Formula & Space group & Functional & Remark & Result \\
\hline
YCuS2 & P212121 & r²SCAN, averaged at 300 K & - & average effective mass of holes 1.43 m_e \\
NaPb$_{2}$NdS$_{4}$ (sodium lead neodymium sulfide) & P4/mmm, no. 123 & r²SCAN+rVV10 & 4f moments left out & net spin moment 0.0 Bohr magnetons per atom \\
LiBaCl$_{3}$ (lithium barium chloride) & P4/mbm, no. 127 & HSE06 & - & calculated direct gap E$_{g}$^dir 5.73 eV; density 3.48 g/cm^3 \\
B$_{2}$SeS & P6$_{3}$mc, no. 186 & r²SCAN+rVV10 & - & formation energy per atom -0.3 eV per atom \\